DFT results

Compound  Case  Theory  Remark  Strain energy relative to the stress-free cell [meV per formula unit]  Mean in-plane stress (positive if tensile) [GPa]
TiO₂ anatase  (100) film, -0.5% epitaxial strain, Imma phase  r²SCAN+rVV10  not checked against measurements  1.6  -1.6